Ge2PtRhZn4 (P-6m2, hexagonal); r²SCAN; nearest neighbours (Pt–Ge) 2.43 Å; nearest neighbours (Rh–Ge) 2.43 Å; nearest neighbours (Rh–Zn) 2.58 Å; nearest neighbours (Pt–Zn) 2.67 Å
Ca3Ga2N4 (C2/m, monoclinic); r²SCAN; nearest neighbours (Ga–N) 1.89 Å; nearest neighbours (Ca–N) 2.41 Å
Ga2MnSSe3 (P1, triclinic); r²SCAN; nearest neighbours (Ga–S) 2.30 Å; nearest neighbours (Ga–Se) 2.41 Å; nearest neighbours (Mn–S) 2.42 Å
C10H7FN2O2 (P21); r²SCAN+rVV10; nearest neighbours (H–N) 1.02 Å; nearest neighbours (C–H) 1.08 Å; nearest neighbours (C–O) 1.22 Å; nearest neighbours (C–C) 1.35 Å; nearest neighbours (C–F) 1.35 Å